F interstitial in amorphous InGaZnO4 (cooling rate 270 K/ps), at a site where it rests at charge -1 as a fluoride ion, with F bonded to Zn at 2.05 Å, Ga at 2.16 Å, In at 2.25 Å, Fermi level at the conduction band minimum, against ½F2 by HSE06 (relaxed in HSE06) (remark: a learned potential made the glass; not checked against measurements; one site in one model) => E_f (q = -1) -3.84 eV
O-site N in amorphous In-Zn mixed oxide ([In]:[Zn] = 5:1), where the host O had bonds of 1.93 Å to Zn and 2.10 and 2.14 Å to In, Fermi level at the bottom of the conduction band, with respect to 1/2 N2 and 1/2 O2 by DD-PBE0 (remark: a learned potential made the glass; not checked against measurements, and a related check on crystals missed; a single hole may be bound too weakly; one site in one model) => E_f (q = 0) 4.53 eV
amorphous In-Zn-O (In:Zn = 1:2) containing one interstitial O2 molecule, at a site beside a void where it rests at charge 0 as a triplet O2 molecule, with O bonded to no metal, and O bonded to Zn at 2.34 Å, Zn at 2.44 Å, Fermi level at the conduction band minimum, against O2 gas by HISS (remark: a learned potential made the glass; not checked against measurements, and a related check on crystals missed; without dispersion; one site in one model) => E_f (q = -1) 0.14 eV, E_f (q = -2) -0.47 eV
Ni(acac) adsorbed on Al/Ni-terminated NiAl(110) precovered with 6.4 O per nm², 0.94 nm² cell, acac: acetylacetonate by RPBE//rev-vdW-DF2 (remark: the same calculation in rev-vdW-DF2 missed its lab check on clean surfaces; the surface itself rearranges; the search may have missed a lower arrangement of the layer) => formation energy relative to Ni(s), CH4(g), H2O(g) and H2(g) 5.92 eV, ΔE_ads relative to the clean surface (positive = weaker adsorption) -0.31 eV